Computed values

With GGA-PBEsol, we obtain for B2 FeCo an E_form of -0.03 eV/atom.
With SCAN, we obtain for GeMgSeTe in P-6m2 (remark: doubtful: it includes the strain energy of another functional's geometry) an E_form of -0.45 eV/atom.